Q: What does DFT (LDA) give for MnPtPdNi$_5$ [#47] (remark: doubtful: it includes the strain energy of another functional's geometry)?
A: The enthalpy of formation is 0.02 eV per atom.

Q: What does DFT-r2SCAN give for L11 CuPt [R-3m] (remark: doubtful: it includes the strain energy of another functional's geometry)?
A: The enthalpy of formation is -0.18 eV per atom.